Calculated properties

With r2SCAN meta-GGA, we obtain for LaMg2Ga6 (Immm) a density of states at the Fermi level of 0.31 per eV per atom.
Calculations on Sc4Cu3Ag (Pmmm) with r2SCAN meta-GGA yield an atomic volume of 17.7 Å³ per atom.
With r2SCAN meta-GGA, we obtain for Fe5Co (Cmmm) a volume magnetization μ0M of 2.53 T and a Fermi-level spin polarization of -53 %.
Calculations on RbNiTc2O8 (C2/m) with r2SCAN+U yield an O 2p PDOS per atom integrated over occupied states of 4.8 and a centre of gravity of the occupied O 2p states with respect to the Fermi energy of -5.35 eV.
With r2SCAN meta-GGA, we obtain for ScHf3Ti2 (P-62m) a density of states at the Fermi level of 0.62 per eV per atom.
Calculations on the 119Sn Mössbauer spectrum of Cs2MgSnBr6 (Fm-3m) with r2SCAN+rVV10 yield a chemical isomer shift of tin relative to SnO2 or CaSnO3 of 4.24 mm/s and a Mössbauer quadrupole splitting of tin of 0.00 mm/s.
With r2SCAN+U, we obtain for CrPaAsO6 (P-31c) an EFG Vzz (Cr) of 0.31 ×10²¹ V/m², a ηQ(Cr) of 0.00, an abs(CQ) for Cr of 1.14 MHz, a position of the highest-frequency peak in the chromium NQR spectrum of 0.570 MHz, an EFG Vzz (As) of -0.39 ×10²¹ V/m² and a ηQ(As) of 0.00.
With r2SCAN meta-GGA, we obtain for Ta3Mo2B6 (Cmmm) a product of resistivity and electron mean free path along the least favourable axis of 15.9 ×10⁻¹⁶ Ω m².